YMnO3 (P63cm)
functional: DFT (PBEsol)
remark: in its own antiferromagnetic order
magnetic moment: 0.00 μ_B/atom
measured: YMnO3 (hexagonal, P63cm): saturation moment per atom = 0.04 μB (in a saturating field, average per Mn over oxygen-deficient strained film on Al2O3 with coexisting ferromagnetic and antiferromagnetic regions, SQUID magnetometry)

AlCCr2 MAX phase (#194)
functional: PBE0
magnetic moment: 0.03 μ_B/atom